First-principles data

crystal & space group & functional & result \\
\hline
ScMg4Pt5 & P4/mmm & r²SCAN & mean net atomic charge of Sc from Bader analysis 1.68 e; mean net atomic charge of Mg from Bader analysis 1.63 e; mean net atomic charge of Pt from Bader analysis -1.64 e \\
Zr2ZnGa & P2_1/m & r²SCAN & mean net atomic charge of Zr from Bader analysis 1.20 e; mean net atomic charge of Zn from Bader analysis -1.06 e; mean net atomic charge of Ga from Bader analysis -1.35 e \\
C10H10BrNO3S & P-1 & r2SCAN+rVV10 & mean net atomic charge of C from Bader analysis 0.14 e; mean net atomic charge of H from Bader analysis 0.09 e; mean net atomic charge of O from Bader analysis -1.31 e; mean net atomic charge of N from Bader analysis -1.39 e; mean net atomic charge of S from Bader analysis 3.12 e; mean net atomic charge of Br from Bader analysis -0.09 e \\
Sb2(PO4)3 & R-3 & r²SCAN & mean net atomic charge of Sb from Bader analysis 2.98 e; mean net atomic charge of P from Bader analysis 3.90 e; mean net atomic charge of O from Bader analysis -1.47 e \\
Nb6RhPd & Pm-3 & r²SCAN & mean net atomic charge of Nb from Bader analysis 0.57 e; mean net atomic charge of Rh from Bader analysis -1.79 e; mean net atomic charge of Pd from Bader analysis -1.62 e \\
Bi4NiS7 & C2/m & r²SCAN & mean net atomic charge of Bi from Bader analysis 1.36 e; mean net atomic charge of Ni from Bader analysis 0.89 e; mean net atomic charge of S from Bader analysis -0.91 e \\
AgAl2 & P3m1 & r²SCAN & mean net atomic charge of Ag from Bader analysis -0.74 e; mean net atomic charge of Al from Bader analysis 0.37 e \\
Mg5Ag6Sn & Cmmm & r²SCAN & mean net atomic charge of Mg from Bader analysis 1.56 e; mean net atomic charge of Ag from Bader analysis -1.26 e; mean net atomic charge of Sn from Bader analysis -0.25 e \\
LaAgAl5 & P4/mmm & r²SCAN & mean net atomic charge of La from Bader analysis 0.94 e; mean net atomic charge of Ag from Bader analysis -2.45 e; mean net atomic charge of Al from Bader analysis 0.30 e \\
CaScAgAu & F-43m & r²SCAN & mean net atomic charge of Ca from Bader analysis 1.36 e; mean net atomic charge of Sc from Bader analysis 1.55 e; mean net atomic charge of Ag from Bader analysis -1.14 e; mean net atomic charge of Au from Bader analysis -1.76 e \\
Na2AuBi & Cmcm & r2SCAN+rVV10 & mean net atomic charge of Na from Bader analysis 0.81 e; mean net atomic charge of Au from Bader analysis -0.70 e; mean net atomic charge of Bi from Bader analysis -0.91 e \\
Ca2CeThP4 & P2/m & r2SCAN+rVV10 & mean net atomic charge of Ca from Bader analysis 1.46 e; mean net atomic charge of Ce from Bader analysis 1.73 e; mean net atomic charge of Th from Bader analysis 2.08 e; mean net atomic charge of P from Bader analysis -1.68 e \\
LaFe9Al2 & P4/mbm & r²SCAN & mean net atomic charge of La from Bader analysis 1.36 e; mean net atomic charge of Fe from Bader analysis -0.32 e; mean net atomic charge of Al from Bader analysis 0.77 e \\
Sc2Ti4Ga3C3 & C2/c & r²SCAN & mean net atomic charge of Sc from Bader analysis 1.63 e; mean net atomic charge of Ti from Bader analysis 1.51 e; mean net atomic charge of Ga from Bader analysis -1.04 e; mean net atomic charge of C from Bader analysis -2.07 e \\
RbKIn2Pb2 & P4mm & r²SCAN & mean net atomic charge of Rb from Bader analysis 0.70 e; mean net atomic charge of K from Bader analysis 0.74 e; mean net atomic charge of In from Bader analysis -0.02 e; mean net atomic charge of Pb from Bader analysis -0.70 e \\
Fr2TlBr4 & I4/mmm & r2SCAN+rVV10 & mean net atomic charge of Fr from Bader analysis 0.87 e; mean net atomic charge of Tl from Bader analysis 0.88 e; mean net atomic charge of Br from Bader analysis -0.65 e \\